DFT results

PBEsol predicts that Hf₀.₅Zr₀.₅O₂:(Lu,Ta) in the polar Pca2₁ phase, on 3.12% and 3.12% of cation sites respectively (mechanically free, single Hf₁₅Zr₁₅LuTaO₆₄ SQS, monodomain, long axis as 1, polarization as 3, sign of P taken from the fluorite reference) (remark: not checked against measurements) has an elastic tensor component C11 of 373 GPa, an elastic tensor component C22 of 385 GPa, an elastic tensor component C33 of 372 GPa, an elastic tensor component C23 of 128 GPa, an elastic tensor component C13 of 114 GPa and an elastic tensor component C12 of 147 GPa.